DFT results

Ce2PuSb2N2 (space group C2/m) was studied in r2SCAN, where its occupation n_2p per N atom equals 3.7 and its centroid of the occupied N 2p PDOS (E_VBM = 0) equals -2.93 eV. LaCu8Al4 (space group I4/mmm) was studied in r2SCAN, where its occupation n_3p per Al atom equals 2.7 and its Al 3p-band center vs. E_F (occupied states) equals -3.65 eV. Within r2SCAN+rVV10, Ba5Fe4S11 (space group Pmn2_1) is found to have an occupation n_5p per Ba atom of 6.0, a centroid of the occupied Ba 5p PDOS (E_VBM = 0) of -12.31 eV, an occupation n_3d per Fe atom of 6.2, a centroid of the occupied Fe 3d PDOS (E_VBM = 0) of -3.77 eV, an occupation n_3p per S atom of 5.1 and a centroid of the occupied S 3p PDOS (E_VBM = 0) of -2.20 eV. KPb2(CO3)2F (space group P6_3/mmc) was studied in r2SCAN+rVV10, where its occupation n_2p per C atom equals 1.4, its centroid of the occupied C 2p PDOS (E_VBM = 0) equals -5.75 eV, its occupation n_2p per O atom equals 4.8, its centroid of the occupied O 2p PDOS (E_VBM = 0) equals -3.02 eV, its occupation n_2p per F atom equals 5.6 and its centroid of the occupied F 2p PDOS (E_VBM = 0) equals -3.23 eV. Ti5Mn7 (space group P-3m1) was studied in r2SCAN, where its occupation n_3d per Ti atom equals 2.9, its Ti 3d-band center vs. E_F (occupied states) equals -1.60 eV, its occupation n_3d per Mn atom equals 5.8 and its Mn 3d-band center vs. E_F (occupied states) equals -2.39 eV. FePaSi2O8 (space group I-4m2) was studied in r2SCAN+U, where its occupation n_3d per Fe atom equals 5.6, its centroid of the occupied Fe 3d PDOS (E_VBM = 0) equals -6.27 eV, its occupation n_6d per Pa atom equals 1.6, its centroid of the occupied Pa 6d PDOS (E_VBM = 0) equals -3.70 eV, its occupation n_5f per Pa atom equals 1.4 and its centroid of the occupied Pa 5f PDOS (E_VBM = 0) equals -2.26 eV. Within r2SCAN+rVV10, C10H10HgI2N4 (space group P-1) is found to have an occupation n_5d per Hg atom of 10, a centroid of the occupied Hg 5d PDOS (E_VBM = 0) of -5.74 eV, an occupation n_2p per C atom of 2.7, a centroid of the occupied C 2p PDOS (E_VBM = 0) of -5.07 eV, an occupation n_2p per N atom of 3.2 and a centroid of the occupied N 2p PDOS (E_VBM = 0) of -5.09 eV. La2MgIn5 (space group I4/mmm) was studied in r2SCAN, where its occupation n_5d per La atom equals 2.6, its La 5d-band center vs. E_F (occupied states) equals -1.88 eV, its occupation n_4f per La atom equals 0.1, its La 4f-band center vs. E_F (occupied states) equals -1.28 eV, its occupation n_5s per In atom equals 1.2 and its In 5s-band center vs. E_F (occupied states) equals -5.20 eV. WCoNiRu (space group Pmmm) was studied in r2SCAN, where its occupation n_4d per Ru atom equals 7.4 and its Ru 4d-band center vs. E_F (occupied states) equals -3.29 eV. Within r2SCAN+rVV10, Sr2HgBiP (space group P2_1/m) is found to have an occupation n_3p per P atom of 4.8 and a P 3p-band center vs. E_F (occupied states) of -2.20 eV. BaTiSi3O9 (space group P-6c2) was studied in r2SCAN, where its occupation n_2p per O atom equals 5.1 and its centroid of the occupied O 2p PDOS (E_VBM = 0) equals -2.69 eV. CaLaPdGe2 (space group C2/m) was studied in r2SCAN, where its occupation n_5d per La atom equals 2.0, its La 5d-band center vs. E_F (occupied states) equals -2.25 eV, its occupation n_4f per La atom equals 0.2, its La 4f-band center vs. E_F (occupied states) equals -1.54 eV, its occupation n_4d per Pd atom equals 9.3 and its Pd 4d-band center vs. E_F (occupied states) equals -3.14 eV. Within r2SCAN, La6Rh2Ir (space group P21/c) is found to have an occupation n_5d per Ir atom of 7.9 and an Ir 5d-band center vs. E_F (occupied states) of -3.05 eV. Within r2SCAN+U, Rb3CePu2O9 (space group Cm) is found to have an occupation n_4p per Rb atom of 5.9, a centroid of the occupied Rb 4p PDOS (E_VBM = 0) of -9.39 eV, an occupation n_5d per Ce atom of 1.5, a centroid of the occupied Ce 5d PDOS (E_VBM = 0) of -2.71 eV, an occupation n_4f per Ce atom of 0.9 and a centroid of the occupied Ce 4f PDOS (E_VBM = 0) of -1.60 eV. C6H5ClIN (space group P2_12_12_1) was studied in r2SCAN+rVV10, where its occupation n_2p per C atom equals 2.7, its centroid of the occupied C 2p PDOS (E_VBM = 0) equals -5.28 eV, its occupation n_1s per H atom equals 0.6, its centroid of the occupied H 1s PDOS (E_VBM = 0) equals -6.79 eV, its occupation n_2p per N atom equals 4.1 and its centroid of the occupied N 2p PDOS (E_VBM = 0) equals -5.77 eV. Within r2SCAN+rVV10, K2AgPbBr5 (space group Cmc21) is found to have an occupation n_6p per Pb atom of 1.4, an occupation n_4p per Br atom of 5.6 and a centroid of the occupied Br 4p PDOS (E_VBM = 0) of -2.08 eV. Ba2Pd3As (space group Pmm2) was studied in r2SCAN, where its occupation n_4p per As atom equals 4.1 and its As 4p-band center vs. E_F (occupied states) equals -2.66 eV. Cs2AlPu3O12 (space group C2/m) was studied in r2SCAN+U, where its occupation n_5f per Pu atom equals 4.7, its centroid of the occupied Pu 5f PDOS (E_VBM = 0) equals -1.99 eV, its occupation n_2p per O atom equals 4.5 and its centroid of the occupied O 2p PDOS (E_VBM = 0) equals -2.49 eV. CoNiCuGa (space group F-43m) was studied in r2SCAN, where its occupation n_4s per Ga atom equals 1.3, its Ga 4s-band center vs. E_F (occupied states) equals -7.61 eV, its occupation n_4p per Ga atom equals 2.8 and its Ga 4p-band center vs. E_F (occupied states) equals -4.09 eV. Within r2SCAN, Ba2CuAu3Sn4 (space group P-4m2) is found to have an occupation n_5p per Ba atom of 6.0, a Ba 5p-band center vs. E_F (occupied states) of -13.62 eV, an occupation n_3d per Cu atom of 9.8, a Cu 3d-band center vs. E_F (occupied states) of -2.79 eV, an occupation n_5d per Au atom of 9.7 and an Au 5d-band center vs. E_F (occupied states) of -4.92 eV. Within r2SCAN+rVV10, Cs2ZrBi2 (space group Ibam) is found to have an occupation n_6p per Bi atom of 4.1 and a centroid of the occupied Bi 6p PDOS (E_VBM = 0) of -1.57 eV. Within r2SCAN, U4PdGa12 (space group Im-3m) is found to have an occupation n_4s per Ga atom of 1.0, a Ga 4s-band center vs. E_F (occupied states) of -6.37 eV, an occupation n_4p per Ga atom of 1.8 and a Ga 4p-band center vs. E_F (occupied states) of -3.26 eV. Within r2SCAN+U, NaPbMnO4 (space group Imma) is found to have an occupation n_6s per Pb atom of 1.0, a centroid of the occupied Pb 6s PDOS (E_VBM = 0) of -7.54 eV, an occupation n_6p per Pb atom of 0.9, a centroid of the occupied Pb 6p PDOS (E_VBM = 0) of -3.97 eV, an occupation n_3d per Mn atom of 4.9 and a centroid of the occupied Mn 3d PDOS (E_VBM = 0) of -3.58 eV. Within r2SCAN, NaTl2Rh3O8 (space group R3m) is found to have an occupation n_2p per O atom of 4.9 and an O 2p-band center vs. E_F (occupied states) of -4.13 eV. C15H8ClNO2 (space group P-1) was studied in r2SCAN+rVV10, where its occupation n_2p per N atom equals 3.0, its centroid of the occupied N 2p PDOS (E_VBM = 0) equals -6.74 eV, its occupation n_3p per Cl atom equals 5.1 and its centroid of the occupied Cl 3p PDOS (E_VBM = 0) equals -3.89 eV. Within r2SCAN+U, BiFe2PaO8 (space group I-4m2) is found to have an occupation n_6d per Pa atom of 1.5, a Pa 6d-band center vs. E_F (occupied states) of -3.65 eV, an occupation n_5f per Pa atom of 1.4, a Pa 5f-band center vs. E_F (occupied states) of -2.31 eV, an occupation n_2p per O atom of 4.9 and an O 2p-band center vs. E_F (occupied states) of -2.64 eV. Sc4Nb2C3Bi3 (space group C2/c) was studied in r2SCAN, where its occupation n_3d per Sc atom equals 1.9, its occupation n_4d per Nb atom equals 4.1, its Nb 4d-band center vs. E_F (occupied states) equals -2.92 eV, its occupation n_2p per C atom equals 3.4, its C 2p-band center vs. E_F (occupied states) equals -3.30 eV and its occupation n_6s per Bi atom equals 1.7. Ag3CuF6 (space group P-1) was studied in r2SCAN+U, where its occupation n_4d per Ag atom equals 9.7, its centroid of the occupied Ag 4d PDOS (E_VBM = 0) equals -1.41 eV, its occupation n_3d per Cu atom equals 9.1, its centroid of the occupied Cu 3d PDOS (E_VBM = 0) equals -3.59 eV, its occupation n_2p per F atom equals 5.7 and its centroid of the occupied F 2p PDOS (E_VBM = 0) equals -3.77 eV. MgAu2Sb (space group P4/mmm) was studied in r2SCAN, where its occupation n_5d per Au atom equals 9.8, its Au 5d-band center vs. E_F (occupied states) equals -4.79 eV, its occupation n_5s per Sb atom equals 1.9, its Sb 5s-band center vs. E_F (occupied states) equals -9.40 eV, its occupation n_5p per Sb atom equals 3.8 and its Sb 5p-band center vs. E_F (occupied states) equals -3.62 eV. Within r2SCAN, La4PtSn3 (space group Pmm2) is found to have an occupation n_5s per Sn atom of 1.3, a Sn 5s-band center vs. E_F (occupied states) of -7.24 eV, an occupation n_5p per Sn atom of 2.8 and a Sn 5p-band center vs. E_F (occupied states) of -1.95 eV. calcium bismuth tantalate (space group C2/m) was studied in r2SCAN, where its occupation n_6s per Bi atom equals 1.8, its centroid of the occupied Bi 6s PDOS (E_VBM = 0) equals -8.30 eV, its occupation n_6p per Bi atom equals 1.3, its centroid of the occupied Bi 6p PDOS (E_VBM = 0) equals -3.36 eV, its occupation n_5d per Ta atom equals 2.3 and its centroid of the occupied Ta 5d PDOS (E_VBM = 0) equals -4.02 eV. Zr6MoRh (space group I4/mmm) was studied in r2SCAN, where its occupation n_4d per Zr atom equals 3.1, its Zr 4d-band center vs. E_F (occupied states) equals -1.52 eV, its occupation n_4d per Mo atom equals 5.5, its Mo 4d-band center vs. E_F (occupied states) equals -1.54 eV, its occupation n_4d per Rh atom equals 8.2 and its Rh 4d-band center vs. E_F (occupied states) equals -3.10 eV.